DFT results

compound, theory, remark, barrier height ΦBn [eV], barrier height ΦBp [eV]
Ag(111) [Fm-3m]/InAs(111)A [F-43m] interface, r2SCAN+rVV10 with HSE06 band edges, this method failed a lab check: a barrier's change between two metals on one substrate, -0.27, 0.56